{"compound": "MgTiCdGa intermetallic", "space_group": "Pmmm, No. 47", "system": "-1.5% biaxial strain in the (010) plane", "method": "LDA+SOC", "density of states within about 0.2 eV of the Fermi energy [states/eV per atom]": 0.489, "mean Fermi velocity ⟨vF⟩ [10⁵ m/s]": 4.147}
{"compound": "Ti2Co3Zn intermetallic", "space_group": "R-3m, No. 166", "method": "WC", "density of states within about 0.2 eV of the Fermi energy [states/eV per atom]": 1.336}